r²SCAN with HSE06 band edges gives a substitutional manganese impurity at the copper site (Mn_Cu) in monoclinic BCuSSe [Cc, No. 9] (in the growth that favours it most) a formation energy with Fermi level in mid gap of 1.61 eV.

r²SCAN+rVV10 predicts that the (100) surface of BiCuSe2 [Pnma] (ending in Se over Se and Bi) has an outer atoms move out from slab middle (Se) of 0.03 Å.

HSE06 gives the (30-2) face of monoclinic GePbS4Tl2 [P21/c, No. 14] (outermost layer TlPbGeS3, subsurface TlS, from the bulk band edges) an electron affinity of 3.3 eV.

r²SCAN with HSE06 band edges gives a calcium antisite on the magnesium site (Ca_Mg) in triclinic calcium magnesium pyrophosphate (CaMgP2O7) [P-1, No. 2] (in the growth that favours it most) (remark: further charges may be stable) a formation energy with Fermi level at valence band top (charge 0) of 0.35 eV.

r2SCAN gives the (100) surface of tetragonal LaVO4 [I41/amd] (ending in O over LaVO2) a surface energy of 0.5 J/m².

r²SCAN with HSE06 band edges gives a substitutional arsenic impurity at the sulfur site (As_S) in tetragonal InPS4 [I-4, No. 82] (in the growth that favours it most) a formation energy with Fermi level at valence band top (charge +1) of 0.96 eV, a formation energy with Fermi level at valence band top (charge 0) of 1.84 eV and a formation energy with Fermi level at valence band top (charge -1) of 3.75 eV.

r²SCAN with HSE06 band edges gives a substitutional phosphorus impurity at the sulfur site (P_S) in orthorhombic S5Th2 [Pbcn, No. 60] (site 8d at 0.1 0.4 0.15) a unpaired electrons (charge +3) of 0.00, a unpaired electrons (charge +1) of 0.00, a unpaired electrons (charge 0) of 1 and a unpaired electrons (charge -1) of 0.00.

r2SCAN predicts that the (010) face of triclinic Ca4O11Ti4 [P1, No. 1] (outermost layer O, subsurface Ca) has a work function of 2.9 eV.

HSE06 predicts that the (001) face of monoclinic CrLa2O6 [C2/c, No. 15] (outermost layer LaO, subsurface O, from the bulk band edges) has an ionization energy of 6.1 eV.

r²SCAN with HSE06 band edges gives K on Ge's site in diamond-cubic Ge [Fd-3m] (in the growth that favours it most) (remark: further charges may be stable) a formation energy with Fermi level at valence band top (charge 0) of 4.19 eV, a formation energy with Fermi level at valence band top (charge -1) of 4.20 eV, a formation energy with Fermi level at valence band top (charge -2) of 4.89 eV and a formation energy with Fermi level at valence band top (charge -3) of 5.70 eV.

r²SCAN+U predicts that a neutral vacancy on the oxygen sublattice (v_O) in monoclinic perovskite lanthanum vanadite (site 4e at 0.18 0.22 0.46, O-rich) has a change of net moment of 2 μB.

DD-RSH-CAM gives a substitutional potassium impurity at the barium site (K_Ba) in trigonal barium antimonate (BaSb2O6) [P-31m, No. 162] a transition level above valence band (+1/0) of 1.91 eV, a transition level below conduction band (+1/0) of 4.89 eV, a transition level above valence band (0/-1) of 2.39 eV and a transition level below conduction band (0/-1) of 4.41 eV.